{"formula": "trigonal Ru6Al4CuNi", "sg": "P3m1", "xc": "HSE06", "calculated bandgap energy [eV]": 0.00}
{"formula": "ScTiPbN", "sg": "P-3m1", "xc": "PBEsol", "calculated bandgap energy [eV]": 0.00}
{"formula": "monoclinic ordered PbS0.4Se0.4Te0.2", "sg": "C2/m", "xc": "GW (G0W0 from HSE06)", "calculated bandgap energy [eV]": 0.86}
{"formula": "orthorhombic LaCuAg3Si2", "sg": "Amm2", "xc": "OFR2", "calculated bandgap energy [eV]": 0.00}
{"formula": "orthorhombic Bi2Se3", "sg": "Pnma", "case": "+1.5% shear strain between [010] and [001]", "xc": "SG4", "calculated bandgap energy [eV]": 0.93, "experiment": "unstrained Bi2Se3 (tetradymite type, R-3m): band gap = 0.28 eV"}
{"formula": "tetragonal AgZnNbO4", "sg": "I-4", "case": "-0.75% biaxial strain in the (001) plane", "xc": "r2SCAN", "calculated bandgap energy [eV]": 2.44}
{"formula": "tetragonal CaAgTeF", "sg": "P4/nmm", "case": "+1% uniaxial strain along [001]", "xc": "HSE06", "calculated bandgap energy [eV]": 2.13}
{"formula": "monoclinic C20H8S2", "sg": "P2_1/c", "case": "at 4 GPa", "xc": "HSE06+D3", "calculated bandgap energy [eV]": 2.56}
{"formula": "CrZn3", "sg": "I4/mmm", "case": "spins alternating (110) planes", "xc": "HSE06", "calculated bandgap energy [eV]": 0.00}
{"formula": "tetragonal Y2CoNi4Si3", "sg": "P-4m2", "case": "+2% uniaxial strain along [100]", "xc": "LDA", "calculated bandgap energy [eV]": 0.00}
{"formula": "SnC", "sg": "Fm-3m", "xc": "HSE06", "calculated bandgap energy [eV]": 0.00}
{"formula": "tetragonal Ni5GeSi", "sg": "P4/mmm", "case": "+1% biaxial strain in the (110) plane", "xc": "PBEsol", "calculated bandgap energy [eV]": 0.00}